DFT results

- monoclinic hafnium oxide in P2₁/c, No. 14, Ni_{Hf}, net spin 2 μB at charge +2 and 1 μB at charge +1: r²SCAN (remark: the same atoms are lower as another defect; one charge would lose its carrier to a band) configuration-coordinate difference ΔQ between the q = +2 and q = +1 equilibrium geometries 2.31 amu^½ Å, largest single-atom relaxation between charge states +2 and +1 0.13 Å
- monoclinic IGZO in P2/m, No. 10, (V_{O}–V_{O}) defect complex, with its cations ordered, on the O site with 3 In + 1 Zn neighbours at a mean 2.12 Å and the O site with 3 In + 1 Zn neighbours at a mean 2.12 Å, net spin 1 μB at charge +1 and 0 μB at charge 0, in a metastable form at charge 0: DD-r2SCAN (remark: one charge is never the lowest (negative U)) configuration-coordinate difference ΔQ between the q = +1 and q = 0 equilibrium geometries 7.29 amu^½ Å, largest single-atom relaxation between charge states +1 and 0 0.48 Å
- 4H-SiC in P63mc, interstitial Ir, net spin 0 μB at charge +3 and 1 μB at charge +2: HISS (remark: one charge is never the lowest (negative U)) configuration-coordinate difference ΔQ between the q = +3 and q = +2 equilibrium geometries 1.26 amu^½ Å, largest single-atom relaxation between charge states +3 and +2 0.12 Å
- wurtzite gallium nitride in P6₃mc, No. 186, Oᵢ, net spin 1 μB at charge -1 and 0 μB at charge -2, in a metastable form at charge -1: DD-r2SCAN (remark: one charge is never the lowest (negative U)) configuration-coordinate difference ΔQ between the q = -1 and q = -2 equilibrium geometries 2.72 amu^½ Å, largest single-atom relaxation between charge states -1 and -2 0.24 Å
- diamond cubic Si in Fd-3m, As on Si's site next to interstitial C, net spin 1 μB at charge 0 and 0 μB at charge -1: DD-r2SCAN (remark: it has rearranged away from the named sites) configuration-coordinate difference ΔQ between the q = 0 and q = -1 equilibrium geometries 0.86 amu^½ Å, largest single-atom relaxation between charge states 0 and -1 0.05 Å
- β-silicon nitride, V_{Si}, net spin 0 μB at charge -2 and 1 μB at charge -3: r²SCAN configuration-coordinate difference ΔQ between the q = -2 and q = -3 equilibrium geometries 4.04 amu^½ Å, largest single-atom relaxation between charge states -2 and -3 0.89 Å
- quartz (silica) in P3₂21, No. 154, Ptᵢ, net spin 0 μB at charge 0 and 1 μB at charge -1: r²SCAN (remark: one charge is never the lowest (negative U)) configuration-coordinate difference ΔQ between the q = 0 and q = -1 equilibrium geometries 10.26 amu^½ Å, largest single-atom relaxation between charge states 0 and -1 0.61 Å
- wurtzite aluminum nitride, Si_{N}, net spin 2 μB at charge +3 and 3 μB at charge +2: HISS (remark: one charge is never the lowest (negative U); the spin is unsure) configuration-coordinate difference ΔQ between the q = +3 and q = +2 equilibrium geometries 5.77 amu^½ Å, largest single-atom relaxation between charge states +3 and +2 0.71 Å